Simulation summary

When TiZr4In (space group P2/m) is calculated with r²SCAN, the K<sub>0</sub> is 98 GPa.
We ran TM on the (001) surface of TaVB3 (space group Cmcm) (9.1 Å film) and found that its D(E) averaged from about 0.2 eV below to about 0.2 eV above E<sub>F</sub> is 0.301 states/eV per atom.
When vanadium replacing W in tetragonal Mo<sub>3</sub>TaW (space group I4mm) (1 in 5) is calculated with PBEsol, the substitution energy is -0.22 eV.
We ran PBEsol on Ga replacing Sn (GaSn) in rhombohedral thallium trichlorostannate (space group R3c) (1 in 6) (remark: doubtful: the moment doesn't fit the electron count, so bands are partly filled on this k-mesh) and found that its total magnetization of the cell is 0.556 μB and its largest atomic spin magnetic moment is 0.167 μB.